First-principles data

hydroxylated monoclinic ZrO₂(1̄11) surface (4.5 bridging OH/nm²), F atom (in C2F3O2; bonded to C, and to Zr of the surface) of reacted CF3COOH (split into C2F3O2 (on Zr) and H (on O)), at a coverage of 0.75/nm² by PBEsol ΔSCF on r2SCAN+rVV10 geometries (remark: not checked against measurements; other products may be lower) → F 1s XPS chemical shift referenced to the F atom bonded to C in the free CF₃COOH molecule -1.49 eV